Relaxed structures from a DFT study of these cases:
- the sublimation In2(tBu)4(C2H6NO)2(s) → In2(tBu)4(C2H6NO)2(g) (C2H6NO has SMILES CN(C)[O-]); molecular crystal, hypothetical packing copied from the Ga analogue
- the sublimation 1/2 In2(tBu)4(C2H6NO)2(s) → InC10H24NO(g) (C2H6NO has SMILES CN(C)[O-]); molecular crystal, hypothetical packing copied from the Ga analogue
- solid In2(tBu)4(C2H6NO)2 (C2H6NO has SMILES CN(C)[O-]); molecular crystal, hypothetical packing copied from the Ga analogue
- gaseous In2(tBu)4(C2H6NO)2 (C2H6NO has SMILES CN(C)[O-]); hypothetical packing copied from the Ga analogue
- gaseous InC10H24NO, the monomer of In2(tBu)4(C2H6NO)2 (C2H6NO has SMILES CN(C)[O-]); hypothetical packing copied from the Ga analogue

They can include metastable forms, forms that only their symmetry keeps from distorting, and reference structures, such as a clean host or a free molecule. Many lattices were held, and may come from another functional.

The crystal (InC10H24NO), relaxed in rev-vdW-DF2 with the lattice free:
{"group": "P-1", "cell": {"a": 8.741, "b": 11.211, "c": 14.457, "alpha": 73.67, "beta": 74.5, "gamma": 81.24}, "sites": [["C", "2i", 0.0053, 0.4364, 0.792], ["C", "2i", 0.0588, 0.1711, 0.1147], ["C", "2i", 0.0599, 0.6804, 0.131], ["C", "2i", 0.0626, 0.7856, 0.6022], ["C", "2i", 0.0828, 0.5078, 0.8407], ["C", "2i", 0.0858, 0.9662, 0.2372], ["C", "2i", 0.1273, 0.398, 0.7056], ["C", "2i", 0.1429, 0.1895, 0.4846], ["C", "2i", 0.1766, 0.0651, 0.1521], ["C", "2i", 0.229, 0.5807, 0.4146], ["C", "2i", 0.2685, 0.0057, 0.0679], ["C", "2i", 0.3488, 0.5223, 0.3374], ["C", "2i", 0.3566, 0.0549, 0.7774], ["C", "2i", 0.3878, 0.916, 0.6639], ["C", "2i", 0.3998, 0.6601, 0.8752], ["C", "2i", 0.4318, 0.9139, 0.3812], ["C", "2i", 0.4465, 0.6243, 0.2608], ["C", "2i", 0.4592, 0.4227, 0.3894], ["C", "2i", 0.4759, 0.9893, 0.7049], ["C", "2i", 0.4808, 0.3024, 0.0053], ["H", "2i", 0.0027, 0.0698, 0.7886], ["H", "2i", 0.0034, 0.4604, 0.0981], ["H", "2i", 0.0119, 0.7851, 0.8263], ["H", "2i", 0.0204, 0.0043, 0.3006], ["H", "2i", 0.0259, 0.8657, 0.9138], ["H", "2i", 0.0395, 0.2564, 0.8951], ["H", "2i", 0.0691, 0.1325, 0.552], ["H", "2i", 0.0761, 0.3446, 0.6693], ["H", "2i", 0.0882, 0.6854, 0.6015], ["H", "2i", 0.09, 0.7984, 0.6685], ["H", "2i", 0.1172, 0.2457, 0.0536], ["H", "2i", 0.1206, 0.2891, 0.4876], ["H", "2i", 0.121, 0.7344, 0.1614], ["H", "2i", 0.1381, 0.59, 0.787], ["H", "2i", 0.1397, 0.8414, 0.5357], ["H", "2i", 0.1439, 0.6571, 0.0652], ["H", "2i", 0.1508, 0.6579, 0.3805], ["H", "2i", 0.1523, 0.5122, 0.4712], ["H", "2i", 0.1657, 0.8854, 0.2648], ["H", "2i", 0.179, 0.4465, 0.8722], ["H", "2i", 0.1799, 0.4787, 0.6482], ["H", "2i", 0.1843, 0.9667, 0.0406], ["H", "2i", 0.227, 0.3373, 0.7329], ["H", "2i", 0.2692, 0.1593, 0.4823], ["H", "2i", 0.2705, 0.1199, 0.739], ["H", "2i", 0.2863, 0.9887, 0.8406], ["H", "2i", 0.2933, 0.6201, 0.4545], ["H", "2i", 0.3082, 0.9813, 0.6205], ["H", "2i", 0.3087, 0.7386, 0.8831], ["H", "2i", 0.3116, 0.8499, 0.7231], ["H", "2i", 0.3342, 0.0733, 0.0038], ["H", "2i", 0.3453, 0.9578, 0.4354], ["H", "2i", 0.3548, 0.9283, 0.0924], ["H", "2i", 0.3573, 0.5742, 0.9303], ["H", "2i", 0.3666, 0.857, 0.3559], ["H", "2i", 0.3677, 0.2902, 0.9909], ["H", "2i", 0.3713, 0.6989, 0.2213], ["H", "2i", 0.3934, 0.349, 0.4475], ["H", "2i", 0.415, 0.111, 0.8077], ["H", "2i", 0.4229, 0.6477, 0.7998], ["H", "2i", 0.4335, 0.7787, 0.0045], ["H", "2i", 0.4501, 0.6227, 0.6622], ["H", "2i", 0.4613, 0.4128, 0.7952], ["H", "2i", 0.4693, 0.8633, 0.6139], ["H", "2i", 0.4699, 0.6115, 0.0459], ["H", "2i", 0.4753, 0.5341, 0.574], ["H", "2i", 0.4843, 0.1518, 0.5787], ["H", "2i", 0.4913, 0.3312, 0.7017], ["In", "2i", 0.2067, 0.4533, 0.2572], ["In", "2i", 0.3448, 0.1291, 0.2165], ["N", "2i", 0.1027, 0.171, 0.3986], ["N", "2i", 0.4512, 0.3118, 0.1086], ["O", "2i", 0.202, 0.2467, 0.3109], ["O", "2i", 0.3358, 0.4169, 0.116]]}

A free molecule (20 C, 48 H, 2 In, 2 N and 2 O atoms), relaxed in rev-vdW-DF2:
74
pbc="F F F"
H -2.293 1.735 1.704
H -3.164 2.784 0.546
H -1.398 3.018 0.813
H -1.603 1.241 -2.383
H -1.001 2.73 -1.573
H -2.765 2.492 -1.847
H 4.3 2.122 -2.758
H 4.007 0.763 -1.641
H 4.205 2.421 -1.007
H 2.497 3.866 -3.168
H 2.377 4.18 -1.419
H 0.92 3.757 -2.354
H 2.273 1.508 -4.086
H 0.667 1.393 -3.33
H 1.896 0.148 -2.988
H 3.59 2.162 3.322
H 4.045 1.909 1.619
H 3.265 0.598 2.533
H 1.178 2.413 3.998
H 0.772 0.847 3.265
H -0.132 2.304 2.798
H 2.268 4.234 2.707
H 1.016 4.175 1.443
H 2.736 4.017 1.003
H -2.407 -1.297 3.976
H -1.743 -0.045 2.896
H -0.732 -1.419 3.397
H -2.773 -3.673 3.122
H -2.554 -4.059 1.398
H -1.135 -3.755 2.434
H -4.34 -1.75 2.531
H -4.156 -2.156 0.807
H -3.835 -0.497 1.365
H 0.33 -2.046 -2.938
H -1.019 -2.074 -4.101
H -0.688 -0.613 -3.139
H -0.684 -4.197 -1.853
H -2.005 -4.137 -3.041
H -2.379 -4.185 -1.302
H -3.397 -2.053 -3.352
H -3.832 -2.122 -1.627
H -3.154 -0.626 -2.309
H 2.683 -1.867 1.831
H 1.116 -2.642 2.291
H 1.251 -0.857 2.224
H 1.394 -3.021 -1.35
H 1.154 -3.913 0.193
H 2.741 -3.129 -0.174
O 1.865 -0.75 -0.33
N -1.978 1.305 -0.322
O -0.73 0.622 -0.027
C -2.215 2.264 0.746
C -1.822 1.979 -1.601
C 3.772 1.824 -1.828
C 1.995 3.541 -2.232
C 1.741 1.226 -3.152
C 3.268 1.688 2.37
C 0.87 1.923 3.05
C 1.98 3.738 1.756
C -1.75 -1.128 3.096
C -2.169 -3.434 2.221
C -3.721 -1.561 1.628
C -0.707 -1.712 -3.099
C -1.68 -3.767 -2.046
C -3.088 -1.725 -2.337
C 1.583 -1.795 1.764
C 1.646 -3.05 -0.284
C 2.264 2.058 -1.985
C 1.893 2.222 1.959
C -2.262 -1.938 1.908
C -1.673 -2.235 -2.038
N 1.176 -1.806 0.35
In 1.397 1.346 -0.053
In -1.152 -1.521 0.011

A free molecule (10 C, 24 H, 1 In, 1 N and 1 O atoms), relaxed in rev-vdW-DF2:
37
pbc="F F F"
H -1.107 -3.563 1.531
H -1.597 -2.654 3.012
H 0.035 -2.42 2.315
H -3.263 -0.861 0.288
H -3.53 -1.739 1.825
H -3.053 -2.644 0.337
H 2.655 -1.873 -2.861
H 1.635 -2.353 -1.478
H 3.008 -1.236 -1.238
H 2.545 0.517 -3.772
H 2.873 1.172 -2.149
H 1.432 1.704 -3.052
H 0.609 -1.126 -4.138
H -0.516 0.069 -3.453
H -0.448 -1.579 -2.772
H 0.328 1.853 3.414
H 1.555 0.881 2.571
H -0.089 0.218 2.832
H -1.668 2.801 2.164
H -2.078 1.162 1.588
H -1.878 2.508 0.423
H 0.658 3.759 1.754
H 0.485 3.477 0.005
H 1.887 2.811 0.882
O -0.775 -1.515 0.031
N -1.527 -1.484 1.28
In 0.288 0.232 -0.321
C -1.023 -2.597 2.073
C -2.919 -1.701 0.909
C 2.187 -1.51 -1.922
C 2.068 0.834 -2.822
C 0.159 -0.762 -3.191
C 0.48 1.128 2.588
C -1.491 2.063 1.355
C 0.805 3.008 0.95
C 1.269 -0.327 -2.233
C 0.003 1.748 1.274

A free molecule (10 C, 24 H, 1 In, 1 N and 1 O atoms), relaxed in rev-vdW-DF2:
37
pbc="F F F"
H 2.919 -0.074 -1.246
H 2.781 -0.787 -2.882
H 2.962 -1.856 -1.437
H -0.598 -2.045 -2.353
H 0.883 -3.021 -2.092
H 0.754 -1.923 -3.52
H -3.167 -2.418 0.519
H -1.609 -2.221 1.356
H -1.645 -2.602 -0.383
H -3.981 -0.69 -1.135
H -2.468 -0.774 -2.078
H -3.037 0.786 -1.457
H -3.933 -0.159 1.348
H -2.961 1.302 1.053
H -2.387 0.067 2.202
H 1.286 3.209 -0.096
H 2.564 2.047 -0.494
H 2.706 3.057 0.97
H 3.002 1.039 2.461
H 2.918 -0.045 1.053
H 1.825 -0.296 2.438
H 1.158 2.694 2.951
H -0.043 1.38 2.939
H -0.273 2.809 1.9
O 0.513 0.291 -2.146
N 1.066 -0.971 -1.657
In -0.133 0.292 -0.097
C 2.519 -0.921 -1.815
C 0.493 -2.057 -2.453
C -2.137 -2.018 0.41
C -2.95 -0.286 -1.218
C -2.895 0.217 1.235
C 1.994 2.485 0.339
C 2.305 0.472 1.809
C 0.479 2.108 2.297
C -2.197 -0.524 0.09
C 1.288 1.43 1.187
